Computed values

When rutile TiO2 codoped with 1 In_Ti and 1 P_Ti per 8 f.u. (most stable arrangement identified, unstressed, Cm (No. 8), ideal rutile frame with a ≤ b, mechanically clamped monodomain at 0 K) is calculated with DFT (LDA) (remark: the same calculation in r2SCAN+rVV10 missed its lab check; the cell is polar, so this may be a frozen ferroelectric's response; undoped rutile TiO2 comes out much too soft), the lowest principal value of the static dielectric constant κ is 63.1, the principal static dielectric constant ε_2 (ε_1 ≤ ε_2 ≤ ε_3) is 79.5 and the highest principal value of the static permittivity tensor is 130. When rutile TiO2 with 2 Al_Ti and 1 V_O per 16-f.u. cell (lowest arrangement found, (110) film strained 50% of the way to the lattice of RuO2, space group Cm, the ideal rutile cell's axes a ≤ b, single domain at 0 K and fixed strain) is calculated with DFT-PBEsol (remark: the same calculation in r2SCAN+rVV10 missed its lab check; the rutile cell can't hold a distortion that may lower it; for one orientation of the dopants; the cell is polar, so this may be a frozen ferroelectric's response; undoped rutile TiO2 comes out much too soft), the lowest principal value of the static dielectric constant κ is 66.7, the principal static dielectric constant ε_2 (ε_1 ≤ ε_2 ≤ ε_3) is 83.6 and the highest principal value of the static permittivity tensor is 93.8.